Computed values

compound  space group  case  method  result
CrW₂Te₄Se₂  P3m1, No. 156  spin-paired calculation  DFT (r2SCAN)  average DOS within approximately ±0.4 eV of the Fermi level 0.409 states/eV per atom
MnB₄  Immm, No. 71  +0.5% isotropic strain within the (001) plane  PBEsol+DMFT  maximum long-time d-shell magnetic moment in the paramagnetic phase 0.442 Bohr magnetons; largest instantaneous d-shell magnetic moment 1.800 Bohr magnetons; quasiparticle mass enhancement factor m*/mb 1.958
MnTl₂F₄  I4/mmm, No. 139  lattice fixed to that of Cs₂MnF₄  r2SCAN0  magnetization M 0.71 μ_B/atom
NbB₄  Immm, No. 71  -  N12  formation enthalpy -0.20 eV atom⁻¹
HfSnPtSe6  P3m1  on the lattice of TiSnPtSe6  HSE06+D3(BJ)  computed minimum direct band gap 1.671 eV
MnCrV₈  C2/m, No. 12  -  DFT (r2SCAN)  average DOS within approximately ±0.2 eV of the Fermi level 1.199 states/eV per atom
Ba2Pd4Sn3Bi  P-4m2  -  DFT-LDA  mean atomic volume 23.6 Å³ per atom
MoSbF₆  R3̄, No. 148  -  DFT (r2SCAN)  maximum local spin moment 2.592 Bohr magnetons; 50th-percentile optical transition energy 8.428 eV